diamond-cubic Ge, Si_{Ge}-N_{Ge}, using measured cell parameters, net charge -1
functional: r2SCAN meta-GGA
remark: such values missed their lab check; one k-point can split like atoms by about 0.3 eV
initial-state ΔBE(Ge 2p) vs. defect-free crystal (single atom at r = 4.1 Å from defect center): -0.05 eV
initial-state chemical shift of the Ge 2p binding energy with respect to the defect-free host, averaged over 2 atoms located 4.6 Å from the center of the defect: -0.46 eV
initial-state chemical shift of the Ge 2p binding energy with respect to the defect-free host, averaged over 2 atoms located 4.8 Å from the center of the defect: 0.01 eV
initial-state ΔBE(Ge 2p) vs. defect-free crystal (single atom at r = 5.3 Å from defect center): -0.48 eV

rutile GeO2, point defect V_{O}, net charge +2 e
functional: r2SCAN meta-GGA
remark: such values missed their lab check
initial-state chemical shift of the Ge 2p binding energy with respect to the defect-free host, averaged over 2 atoms located 2.1 Å from the center of the defect: 1.09 eV
initial-state ΔBE(Ge 2p) vs. defect-free crystal (single atom at r = 2.2 Å from defect center): 0.90 eV
initial-state ΔBE(O 1s) vs. defect-free crystal (single atom at r = 2.2 Å from defect center): 1.32 eV
oxygen 1s initial-state chemical shift in binding energy, referenced to the perfect lattice and averaged over the 4 atoms in the lower-valued of 2 distinct sets lying 2.6 Å from the centre of the defect: 0.82 eV
initial-state O 1s core-level binding energy shift relative to the pristine crystal, averaged over 4 atoms at 2.6 Å from the defect center (higher value of 2 inequivalent site types at that distance): 0.90 eV
initial-state chemical shift of the O 1s binding energy with respect to the defect-free host, averaged over 2 atoms located 2.9 Å from the center of the defect: 0.75 eV

zinc-blende Si0.5Ge0.5, F_{i}-P_{Ge}, ordered alloy phase, net charge 0
functional: r2SCAN meta-GGA
remark: such values missed their lab check; one k-point can split like atoms by about 0.3 eV
initial-state chemical shift of the Ge 2p binding energy with respect to the defect-free host, averaged over 3 atoms located 2.5 Å from the center of the defect: -0.19 eV
initial-state ΔBE(Ge 2p) vs. defect-free crystal (single atom at r = 4.5 Å from defect center): 0.09 eV
initial-state chemical shift of the Ge 2p binding energy with respect to the defect-free host, averaged over 3 atoms located 4.7 Å from the center of the defect: -0.11 eV
initial-state ΔBE(Ge 2p) vs. defect-free crystal (single atom at r = 6.1 Å from defect center): -0.14 eV